Computed values

Formula	Symmetry	Case	Functional	Remark	Result	measured
orthorhombic ordered Sb₂Se₂.₅S₀.₅	Pmn2₁	two-dimensional structure, 1 layer	HSE06@PBE	doubtful	ionization potential 5.49 eV	-
CrB-type zirconium monosilicide	-	(010) face, 10.0 Å film	PBEsol	-	work function 3.29 eV	-
B1 lithium chloride	-	(110) face, 7.2 Å film	MS2	-	ionization potential 7.04 eV	-
Sc3In3Ga2BAl3N12	P3	-	r2SCAN	-	hole effective mass m_h* harmonically averaged over directions 0.800 mₑ; ΔH_mix relative to Sc₃Ga₅BAl₃N₁₂ (P31m) and Sc₃In₅BAl₃N₁₂ (P31m) 9.070 meV per atom	-
CuSr₂O₄	-	slab model of the (001) surface, about 12 Å thick (on the ordered crystal's own axes), with Ca for the outermost Sr	LDA	-	calculated energy band gap 0.00 eV	-
trigonal ordered GaTe₀.₂₅Se₀.₅S₀.₂₅	P3m1	neutral Ga antisite on the Se site (Ga_Se) (site 1 of 2), 32-atom cell	rev-vdW-DF2	doubtful: the moment doesn't fit the electron count, so bands are partly filled on this k-mesh	total magnetic moment per cell 0.782 μ_B; largest on-site spin moment 0.144 μ_B	-
Ge3Si	P3m1	(11-20) surface, 9.9 Å film, hydrogen-capped	PBEsol	-	CBM depth below vacuum 3.43 eV	-
rhombohedral NiCoSi₄	R3̄m	neutral vacancy on the Ni sublattice (V_Ni), 24-atom cell	PBE	-	electronic DOS in a window of about ±0.4 eV centered on the Fermi energy 0.260 states/eV per atom	-
hexagonal In₆Au₄Rb	P6̄m2	Cu dopant on an Au site (Cu_Au) (9-fold site), 12.5% Cu	r2SCAN	-	electronic DOS in a window of about ±0.4 eV centered on the Fermi energy 0.317 states/eV per atom	-
trigonal ordered Mg₀.₅Zn₀.₅O	P3m1	(112̄0) face, 4.9 Å film	PBE	-	ionization potential 5.69 eV	-
AuIn2AgSn	Amm2	-	PET-OMAD-S (machine-learned potential)	-	volume per atom 21.6 Å³/atom	-
ilmenite CdTiO3	R-3	(10-11) surface, 4.3 Å film	r2SCAN	doubtful: it includes the strain energy of another functional's geometry	surface energy 1.13 J m-2	-
trigonal NbSSe	P3̄m1	P dopant on a Se site (P_Se), 1 in 8	PBE+D3(BJ)	-	ΔE_sub 1.56 eV	-
monoclinic ordered Hf₀.₅Zr₀.₅Se₁.₅Te₀.₅	Pm	-	PBE+D3(BJ)	-	average interlayer spacing 6.260 Å	-
trigonal AlGaInN₃	P3m1	neutral vacancy on the Ga sublattice (V_Ga) (site 1 of 2), 36-atom cell	LDA	doubtful: the moment doesn't fit the electron count, so bands are partly filled on this k-mesh	calculated maximum gap around the Fermi energy 0.569 eV; calculated occupied-unoccupied gap 0.000 eV	-
hexagonal WNbS₂Se₂	P6̄m2	neutral vacancy on the Se sublattice (V_Se), 24-atom cell, from the pure elements	r²SCAN+D3(BJ)	doubtful: the cells may differ in a second way, such as a distortion that only some of them made, so their differences needn't come from the stated change	formation enthalpy 3.36 eV	-
monoclinic BiSbSeTe₂	Cm	Br dopant on a Te site (Br_Te) (site 1 of 4), 1 in 12	PBE+D3(BJ)	-	calculated maximum gap around the Fermi energy 0.206 eV; calculated occupied-unoccupied gap 0.000 eV	-
ThTe2I2	C2/m	neutral Te vacancy (site 2 of 2), 30-atom cell, from the pure elements	r²SCAN+D3(BJ)	-	formation enthalpy 0.69 eV	-
orthorhombic NbHfO₄	Pmmn	(100) face, 5.4 Å film	r²SCAN+SOC	-	calculated energy band gap 0.00 eV	-
Ni2GeSi	Pmm2	-	MACE-MPA-0 (machine-learned potential)	-	elastic constant C44 75.00 GPa; polycrystalline Poisson's ratio ν (Hill average) 0.344	-
zinc-blende aluminum phosphide	-	-	GW (G0W0 from PBE)	-	calculated energy band gap 2.28 eV	band gap = 2.41 eV (adamantine, 300 K)
tetragonal ordered Mg₀.₂Cd₀.₈S₀.₈Te₀.₂	I4̄m2	(100) face, 8.6 Å film	HSE06	-	calculated energy band gap 1.95 eV	-
cubic ordered Al₀.₂₅Ga₀.₇₅P	P4̄3m	Si dopant on an Al site (Si_Al), 1 in 4	PBEsol	doubtful	ΔE_sub 1.62 eV	-
orthorhombic GaCuSSe	I2₁2₁2₁	neutral interstitial Se (Seᵢ), 32-atom cell, from the pure elements	PBE	doubtful: it includes the strain energy of another functional's geometry	formation enthalpy 2.96 eV	-
monoclinic ordered Hf₀.₅Ti₀.₅S₂	P2/m	two-dimensional structure, 2 layers	HSE06	-	CBM depth below vacuum 5.46 eV	-
orthorhombic ordered Cd₀.₅Hg₀.₅SbS₂Cl	Pmn2₁	-	LAK	-	m_e* 0.43 mₑ	-
cubic hafnium silicate	F4̄3m	(110) face, 8.8 Å film	LDA	-	ionization potential 6.21 eV	-
monoclinic GaAlIn₄As₃Sb₃	Cm	-	PBE+D3(BJ)	doubtful: it includes the strain energy of another functional's geometry	heat of formation -0.10 eV atom⁻¹	-
tetragonal yttrium tantalate	I4̄m2	neutral vacancy on the O sublattice (V_O) (next to 1 Ta and 2 Y), 30-atom cell	revTPSS	doubtful: the k-mesh, or the interpolation on it, may be too coarse	calculated maximum gap around the Fermi energy 2.591 eV	undoped YTaO4 (phase not stated): optical gap = 5.2 eV (luminescence excitation spectrum)
SnPBr	Cm	-	GLLB-SC	-	m_e* 0.43 mₑ	-
monoclinic ordered AgAl₀.₅Ga₀.₅AsI	C2	(100) face, 9.2 Å film	PBEsol+D3	doubtful: it includes the strain energy of another functional's geometry	surface energy 0.65 J m-2	-
trigonal Hf₃SSe₅	P3m1	As dopant on a Se site (As_Se) (site 4 of 5), 20% As	PBE+D3(BJ)	-	calculated occupied-unoccupied gap 0.000 eV	-